At the RPBE//rev-vdW-DF2 level, SiH2Cl2 on Si-terminated NbSi2(10-12) with 7.8 preadsorbed CH3 per nm² (surface cell area 1.53 nm²) (remark: the same calculation in rev-vdW-DF2 missed its lab check on clean surfaces; the surface itself rearranges; it may split as it lands; an adsorbed state may be short-lived; may include a further rebuilding of the surface; it binds differently on the clean surface) shows a ΔE_ads relative to the clean surface (positive = weaker adsorption) of 0.15 eV.
At the RPBE//r2SCAN+rVV10 level, the reaction GaCl3(g) → GaCl2* + Cl* (dissociative adsorption; GaCl2 goes to the Ga atom and Cl to the As atom) at two top atoms that face each other across a trough (bare Ga and bare As) on bare GaAs(110) (1.35 nm² surface cell) (remark: not checked against measurements) shows a reactant adsorption energy (negative if bound) of -0.97 eV and a reaction energy relative to the separated reactants of 0.42 eV.
According to PW6B95-D3(BJ)//ωB97X-D3(BJ), the gas-phase reaction between MoF5 and SiF2 yielding the insertion product Mo(SiF3)F4 (remark: the same calculation in ωB97M-V missed its lab check on transition metals' reaction enthalpies) has a reaction enthalpy ΔHr (298 K) of -189.5 kJ/mol.
At the PBE0-D3(BJ)//ωB97X-D3(BJ) level, the bimolecular gas-phase exchange CoCl2 + Si2H6 → CoHCl + SiH3SiH2Cl (remark: not checked against measurements; the saddle lies below the separated products) shows a ΔH_act at 298 K (quartet PES, separated reactants as zero) of 36.9 kJ/mol.
According to DFT (PBEsol), Hf hopping along the Cu/TiN coincidence interface (Cu(111) ∥ TiN(111), N-terminated) (periodic interface cell with 4:3 surface cells, 30° between the lattices, TiN strain -2.4% × -2.4%) (remark: the same calculation in r2SCAN missed its lab check; an idealized interface) has a total activation energy for diffusion along [-101] of 3.97 eV and a total activation energy for diffusion along [1-21] of 3.97 eV.
At the PBE0-D3(BJ)/SMD//B3LYP-D4 level, the aqueous cleavage of the Si-N bond of Si(NHSiH3)(NH2)2-NH2 (a cluster model of silicon nitride) by the HO2⁻ anion with its O-O bond intact (associative pathway, 3 additional explicit waters, etchant concentration 1 mol/L) (remark: this method missed its lab check) shows a relative Gibbs energy of the post-reaction complex (25 °C, separated reactants as zero) of -21.7 kJ/mol.
According to PBE0-D3(BJ) on r2SCAN+rVV10 geometries, the reaction Si-O + H2S → Si-SH + H-O of one molecule with one Si-O bond in amorphous SiOCN with 11 at.% H (Si40O40N18C10H14 model) (at one 1.68 Å bond picked for a low product, with the attacked Si bonded to 2 O, 1 N and 1 C, and the leaving O to 2 Si at an angle of 153° to the bond) (remark: the glass is a bond-switching model) has a calculated band gap at Γ of the host cell before the molecule is added of 6.46 eV, a calculated Γ-point band gap of the supercell in the pre-reaction complex of 6.24 eV, a calculated Γ-point band gap of the cell at the transition state of 5.40 eV and a calculated Γ-point band gap of the product supercell of 6.50 eV.
According to ωB97X-D3(BJ), the activated complex through which HfCl4 and BBr3 exchange ligands in the gas phase to form HfBrCl3 and BBr2Cl (singlet pathway, elementary step 2 of 2) has an imag. freq. (abs. value) of 33 cm⁻¹, a r(Hf–Br) for the extra bond linking the two reactants of 2.74 Å, a Mayer bond order (MBO) of the additional Hf–Br bond linking the reactants of 0.55 and a sum of Hirshfeld atomic charges Σq over the fragment from reactant 1 of -0.03 e.
At the r2SCAN on HSE06 geometries level, the Zr_{La}-V_{O} complex in A-lanthana (charge +2, spin 1/2, on the O site with 4 La at a mean 2.39 Å, about C3v symmetry, nucleus: O with 6 La at 2.59 to 2.82 Å, 2.59 Å from the atom with the most spin, mean of 3 alike) shows a ¹⁷O quadrupole coupling constant of 0.49 MHz and a net spin within the atom's Voronoi cell of 0.007 electrons.
At the transition-state theory on ωB97M-V//r2SCAN+rVV10 level, the reaction N-AlMe(OiPr)* + N2H4 → N-Al(OiPr)(NHNH2)* + CH4 (co-reactant's ligand exchange; following N-H* + AlMe2(OiPr) → N-AlMe(OiPr)* + CH4; the grafted Al is bonded to one N and one NH2 of the surface) on AlN(10-10) passivated with NH2 on Al and H on N, one on each top-layer atom (0.93 nm² surface cell) (remark: r2SCAN+rVV10 missed its lab check on barriers; a higher saddle may lie on the way; a lower path may exist) shows a lg(r/s⁻¹) per free surface site, gas → TS, 1 Torr, 100 °C of -14.6, a lg(r/s⁻¹) per free surface site, gas → TS, 1 Torr, 200 °C of -11.1, a lg(r/s⁻¹) per free surface site, gas → TS, 1 Torr, 300 °C of -8.7, a lg(r/s⁻¹) per free surface site, gas → TS, 1 Torr, 400 °C of -7.1, a log10(k/s⁻¹) from the adsorbed state at 100 °C of -10.5 and a log10(k/s⁻¹) from the adsorbed state at 200 °C of -5.6.
At the r2SCAN+rVV10 with HSE06 band edges level, the Ar_{i} defect in rhombohedral bismuth(III) selenide (#166) (under the most favourable growth conditions for the dopant, Δμ_Ar = 0 eV relative to the elemental phase) (remark: a lower state may be missing; the guest may have taken a host atom's site; not converged with the cell's size; not checked against measurements) shows a formation energy at the VBM for charge state +2 of 2.01 eV.
At the PBE0-D3(BJ)/SMD//B3LYP-D4 level, the Si(NH2)3-NH2 + H2O reaction in aqueous solution (Si–N cleavage, silicon nitride cluster model) (no added explicit waters, c(etchant) = 1 mol dm⁻³, via an associative pathway) (remark: this method missed its lab check; the change with temperature is unreliable; ωB97M-V's Si-N barriers are far below those from measured etch rates) shows a base-10 logarithm of the per-bond Eyring rate (s⁻¹) in neat water at 80 °C of -2.3 and a base-10 logarithm of the per-bond Eyring rate (s⁻¹) in neat water at 160 °C of -0.2.
According to DD-RSH-CAM, the Bi_{Te} defect in zinc telluride (ZnTe) (#216) has a shortest Bi–Zn separation, defect charge +1 of 2.69 Å, a displacement of Bi from the lattice site in charge state +1 of 0.08 Å, a shortest Bi–Zn separation, defect charge 0 of 2.63 Å and a displacement of Bi from the lattice site in charge state 0 of 0.07 Å.
At the DD-PBE0 on HSE06 geometries level, B on Mg's site next to B on Mg's site in MgO (Fm-3m) (charge -1, spin 1/2, about C2v symmetry, nucleus: O with 1 B at 1.50 Å and 5 Mg at 2.10 to 2.24 Å, 1.5 Å from the atom with the most spin, mean of 2 alike) shows a ¹⁷O A_iso of -3.28 MHz, an anisotropic ¹⁷O hyperfine coupling constant b (A∥ = a + 2b) of -6.24 MHz, a ¹⁷O quadrupole coupling constant of -3.88 MHz and a net spin within the atom's Voronoi cell of 0.033 electrons.
At the optB88-vdW//rev-vdW-DF2 level, AlH3(N(CH3)3) adsorbed on Al/Cu-terminated θ-CuAl2(101) (remark: the same calculation in rev-vdW-DF2 missed its lab check on binding energies; a bond is so stretched that an adsorbate may be little more than its pieces) shows a Gibbs adsorption energy within the harmonic approximation at 200 °C and 10 Pa of 0.15 eV, a Gibbs adsorption energy within the harmonic approximation at 300 °C and 10 Pa of 0.42 eV and a Gibbs adsorption energy within the harmonic approximation at 400 °C and 10 Pa of 0.69 eV.
At the r2SCAN meta-GGA level, an In atom (bonded to 5 O; 3.98 Å from the defect) at an O vacancy with one H 3.7 Å away (charge -1; as H on metal; the missing O was bonded to 1 In and 2 Zn; the metals nearest to the vacant site are Zn at 1.7 Å, In at 1.8 Å, Zn at 1.8 Å, Zn at 3.0 Å and In at 3.4 Å) in amorphous indium-zinc oxide (2:1 In:Zn) (remark: not checked against measurements; a learned potential made the glass; it may ionize in a larger cell; metals trap two of the electrons, and in HSE06 such forms are almost never as stable as charge +1; without the cell's charged background, about 0.2 eV higher per unit of positive charge; with the core hole its sign may differ) shows an In 1s binding energy shift in the initial-state approximation, relative to the In mean in the pristine film of -0.47 eV and an initial-state chemical shift of the In 1s XPS binding energy from the same atom's defect-free value of 0.03 eV.
At the harmonic transition-state theory on RPBE//rev-vdW-DF2 level, the reaction SiH3N(CH3)2* → N(CH3)2* + SiH3* on Si-terminated CoSi2(111) precovered with 1.8 PF3 per nm² (1.12 nm² cell) (remark: a lower path may have been missed; any barrier to entering the layer is left out; may be too fast, as any rise to the separated fragments isn't counted) shows a base-10 logarithm of the reaction probability per incident gas molecule at 300 °C, if not blocked by the layer of -13.0.
According to G0W0@ωB97X-D3(BJ)//ωB97X-D3(BJ), gaseous Mo(acac)2 (name: bis(acetylacetonato)molybdenum) (remark: not checked against measurements) has a BE of occupied level 31 (levels counted from the highest, degeneracies grouped) of 31.2 eV.
At the r2SCAN meta-GGA level, the Br_{i} defect in CuAu-type In0.5Ga0.5As (atomically ordered alloy, minimum-energy site along the migration pathway) (remark: a rival form or path lies close; not checked against measurements) shows a lowest principal elastic dipole moment at charge +1 and EF = Ev (positive sign: defect expands the lattice) of 6.8 eV, a middle eigenvalue of the elastic dipole tensor, charge state +1, EF at the valence band maximum (positive for lattice expansion) of 7.1 eV and a largest principal value of the elastic dipole tensor in charge state +1 with the Fermi level at the VBM (positive for lattice expansion) of 23.0 eV.
At the rev-vdW-DF2//r2SCAN+rVV10 level, the etch step (*Ge)2(*GeH)Si(OH) + HF(g) → (*Ge)2SiF(OH) + *GeH2 (HF breaking the Si-Ge dimer bond) on Si0.5Ge0.5(100), with OH on each dimer's Si and H on its Ge, on alternate sides of the row (at the Si that starts bonded to O at 1.66, Ge at 2.39, Ge at 2.39 and Ge at 2.46 Å, whose 2.46 Å bond breaks, 1.22 nm² cell) (remark: not checked against measurements; one random arrangement of the alloy) shows an E_ads of the reactant (negative if bound) of -0.63 eV and a reaction energy from separated reactants to product of -1.28 eV.
According to PBE0-D3(BJ)//ωB97X-D3(BJ), the pre-reaction complex of the gas-phase ligand exchange WO(CH3)F3 + Al(CH3)3 → WO(CH3)2F2 + Al(CH3)2F (singlet state) (remark: not checked against measurements) has a 298 K enthalpy referenced to the isolated reactants of -34.6 kJ/mol.
According to r2SCAN meta-GGA, substitutional C on the As site at the As-core 30° Shockley partial in aluminum arsenide (AlAs) (#216) (Burgers vector 1/6⟨112⟩, line along ⟨110⟩, glide plane (111), core structure: glide set, with its core atoms paired along the line, one defect per 16.1 Å of line) (remark: this method missed its lab check in Si; includes the potential of a charged line, which depends on the cell) has a defect–dislocation binding energy at EF = EV + 0.69 eV, positive for attraction of 0.63 eV and a defect–dislocation binding energy at EF = EV + 1.05 eV, positive for attraction of 0.63 eV.
At the r2SCAN meta-GGA level, interstitial O near the interface of amorphous La2O3 on amorphous SiO2 (5.3 Å into the amorphous La2O3 from interface 1, bonded to 3 La + 1 O at charge +2, bonded to 4 La at charge -2) (remark: one site in one model; the same calculation in HSE06 missed its lab check) shows a defect effective U parameter centered on charge state +1 of -0.95 eV.
According to LC-ωPBE-D3(BJ)/SMD//B3LYP-D4, the aqueous cleavage of the B-O bond of BF2-OSi(OH)3 (a cluster model of borosilicate glass) by HO2⁻ (keeping its O-O bond) (associative pathway, 3 additional explicit waters, etchant concentration 1 mol/L) (remark: this method missed its lab check; rough, as its top isn't a saddle) has a Gibbs free energy barrier at 25 °C (largest rise from the reactants or any preceding minimum) of 115.9 kJ/mol and a decadic logarithm of the Eyring–Polanyi rate per bond in s⁻¹ at 25 °C with etchant at 1 mol dm⁻³ of -7.5.
According to ωB97M-V/C-PCM//B3LYP-D4, the cleavage of the Ga–O bond in the Ga(OH)2(H2O)–OSn(OH)3 cluster (a model of In, Ga, Zn or Sn oxide, e.g. IGZO or ITO) by aqueous H3PO4 (1 M etchant, 3 more waters treated explicitly, bond from the metal to the incoming group forms first) (remark: this method missed its lab check; includes the metal's uptake of water; the metal may hold too few waters; forms with a further bridge, which can be much lower, were left out) has a G(reactant complex) − G(separated reactants) at 25 °C of -91.7 kJ/mol and a relative Gibbs energy of the post-reaction complex (25 °C, separated reactants as zero) of -85.4 kJ/mol.
According to HSE06 ΔSCF on r2SCAN+rVV10 geometries, an O atom (in C4H13N2OTi; bonded to H and Ti; donating an H bond to O) of the adsorbed product of the step O-Ti(NMe2)3* + OH → O-Ti(NMe2)2(OH)* + NMe2 (earlier: Ti(NMe2)4 binds at O-H and loses NMe2 as HNMe2) on hydroxylated anatase TiO2(001), with 4.7 terminal OH per nm² (coverage 0.78 per nm²) (remark: not checked against measurements; the real surface's full reconstruction is left out; the product may have lower forms) has a shift in O 1s core ionisation energy relative to oxygen attached to 2 H in H2O gas of -3.71 eV.
At the RPBE//r2SCAN+rVV10 level, the etch step *Ga + *OH + HF(g) → *Ga-F + H2O(g) (HF turning OH into H2O; once the site has reacted with 1 HF) on clean β-Ga2O3(010) surface (1.37 nm² surface cell) (remark: not checked against measurements; the surface is metastable, as it has a lower form) shows an energy barrier from the adsorbed reactants to the transition state of 0.08 eV, a transition-state energy relative to the separated reactants of 0.10 eV and an E(TS) − E(adsorbed products) of 0.75 eV.
At the LDA on r2SCAN+rVV10 geometries level, an m-ZrO2 (111) slab in vacuum (P21/c, 6 cation layers) (bare slab, 1 Sr_Zr + 1 V_O per 49 Å² cell, Sr in the topmost cation layer) (remark: not checked against measurements) shows a dissolution energy of rocksalt SrO with displaced host cations forming monoclinic ZrO2 of -0.563 eV per Sr and a doping-induced shift of the dopant-side vacuum level relative to the far-side vacuum level of -0.35 eV.
According to RPBE, Si at the Σ13 (510)[001] symmetric tilt grain boundary in fcc Cu (one solute atom per 0.98 nm²) (remark: only its sign in r2SCAN was checked against measurements) has a Rice-Wang change in work of separation per solute atom, solute left in its as-cleaved position (negative if embrittling) of 0.06 eV.
At the HSE06 on r2SCAN geometries level, an O atom (bonded to 2 Ga and 1 Zn; 3.42 Å from the defect) at an O vacancy holding one H (charge +1; as H on metal; the missing O was bonded to 1 Ga and 3 Zn; nearest metals Ga at 1.8 Å, Zn at 2.0 Å, Zn at 2.3 Å, Zn at 2.8 Å and Ga at 3.4 Å) in non-crystalline In–Ga–Zn oxide with [In]:[Ga]:[Zn] = 1:3:6 (remark: such values missed their lab check; a learned potential made the glass) shows a ¹⁷O quadrupolar coupling constant C_Q of 4.13 MHz.
At the r2SCAN with a full core hole level, an O atom (neighbours Ga at 1.85 Å (which has 4 O), Ga at 1.88 Å (4 O), Ga at 1.89 Å (4 O)) in amorphous InGaZnO4 cooled from the melt at 3 K/ps (sample 5, generated by quenching, no defect introduced, smeared by 1 eV, energy axis anchored to the peak position measured for ZnO) (remark: not checked against measurements; a learned potential made the glass) shows a maximum cross-section σ_max of the 1st of 2 O K-edge absorption peaks of 1.01 Mb and an oxygen K-edge photoabsorption cross section at peak 2 of 2 of 1.22 Mb.
At the DD-r2SCAN level, the N_{O}-N_{O} complex in monoclinic zirconium dioxide (lowest-energy configuration for each charge state) (remark: the spin is unsure; the supercell may bias an open shell's anisotropy; not checked against measurements) shows a sensitivity of the defect formation energy to biaxial tensile strain in the (001) plane, charge state +2, electron chemical potential at the VBM of -34 meV/% and a ∂E_form/∂ε for [100] uniaxial loading with free lateral relaxation, tensile strain positive, charge +2, Fermi energy at the VBM of 8 meV/%.